Calculations on In6SnTe10 in C2 with r²SCAN+rVV10 yield an energy above hull of 0.0 meV/atom, a cohesive energy of 3.01 eV/atom, a density of 5.66 g/cm³ and a formation energy with spin-orbit coupling of -0.397 eV/atom.
With r2SCAN, we obtain for Sc3MoB7 in Cmcm a colour CIELAB (L*) of 73, a colour CIELAB (a*) of 0.00, a colour CIELAB (b*) of 2 and a colour CIELAB (C*) of 2.
Calculations on Ca8AuSn2 in C2/m with r2SCAN yield a mean Bader charge (Ca) of 1.18 e, a mean Bader charge (Au) of -3.76 e and a mean Bader charge (Sn) of -2.84 e.
Calculations on calcium cyanamide in Pnma with r2SCAN yield an electron mass (along c) of 0.70 m_e, an electron mass (along b) of 0.75 m_e and an electron mass (along a) of 1.8 m_e.
Calculations on W2Mo8Cr in C2/m with r2SCAN yield an elastic constant (C44) of 108 GPa, an elastic constant (C55) of 117 GPa, an elastic constant (C66) of 109 GPa, an elastic constant (C15) of -20.6 GPa, an elastic constant (C25) of 1.0 GPa and an elastic constant (C35) of 18.9 GPa.
With r2SCAN, we obtain for Ta2FePtSn2 in I-42d a theoretical least direct gap of 1.13 eV and a theoretical band gap with spin-orbit coupling of 0.95 eV.
With r2SCAN, we obtain for Ta6Nb5 in C2/m an absorption of a small sphere in water (400 to 700 nm) of 16 μm²/μm³ and an absorption of a small sphere in water (700 to 1350 nm) of 4.1 μm²/μm³.
With r2SCAN, we obtain for Ca2ZnGa7 in P-4m2 an interband ε2 (3 eV) of 21 and an interband ε2 (5 eV) of 5.7.
With r2SCAN, we obtain for Pd2Pt5Sb in Pbam a states at the Fermi level per eV per atom of its element (Pd 4d) of 0.70, a states at the Fermi level per eV per atom of its element (Pt 5d) of 0.80, a states at the Fermi level per eV per atom of its element (Sb 5s) of 0.13 and a states at the Fermi level per eV per atom of its element (Sb 5p) of 0.24.
With r²SCAN+rVV10, we obtain for Sr2SbO2Te2 in C2/m a unscreened plasma energy of free electrons of 2.09 eV, a least unscreened plasma energy over polarisations of 0.43 eV, a lowest plasmon of 1.00 eV, an interband onset of 1.32 eV, a width of clear window above plasmon of 0.32 eV and a sunlight absorbed by an opaque piece of 71 %.
With r²SCAN+rVV10, we obtain for Rb6MnSe4 in P6_3mc a net moment of 0.00 μB/atom.
With r2SCAN, we obtain for TiMn2AlC2 in P63/mmc a field gradient Vzz (C) of 0.01 ×10²¹ V/m².